Q: What does RPBE//r2SCAN+rVV10 give for the reaction O-H* + SiMe3(NHSiMe3) + H2O → O-SiMe3* + SiMe3(NH2) + H2O (first ligand exchange) on α-cristobalite SiO2(101) at a hydroxyl coverage of 4.9 nm⁻² (one OH per silanol Si) (simulation cell of area 1.63 nm²) (remark: r2SCAN+rVV10 missed its lab check on barriers; a lower path may exist)?
A: The activation barrier (from the adsorbed state) is 1.37 eV, the transition-state energy (relative to the separated reactants) is 1.29 eV, the reverse barrier (from the adsorbed products) is 2.12 eV and the overall barrier (largest rise from any state to a later one, desorption included) is 1.37 eV.